Calculated properties

At the HSE06+D3 level, Al2BiSb (I-42d) shows a net magnetization of 0.00 μB per atom.
At the r²SCAN+rVV10 level, LiInTeS (I212121) shows a net magnetization of 0.00 μB per atom.
At the DFT-r2SCAN level, tetragonal Sr₂FeO₄ (I4/mmm, No. 139) (remark: the magnetic order is undecided) shows a net magnetization of 0.55 μB per atom.
According to DFT-r2SCAN, tetragonal ZnInAlTe₄ (I4̄, No. 82) has a net magnetization of 0.00 μB per atom.
According to r²SCAN+U, Cu3VO4 (I-42m) has a net magnetization of 0.00 μB per atom.
According to DFT-r2SCAN, tetragonal SrNb₇O₉ (P4/mmm, No. 123) has a net magnetization of 0.00 μB per atom.
At the r²SCAN+rVV10 level, orthorhombic Hf₂Se (Pnnm, No. 58) shows a net magnetization of 0.00 μB per atom.
According to DFT-HSE06, LiScSi2O6 (C2/c) has a net magnetization of 0.00 μB per atom.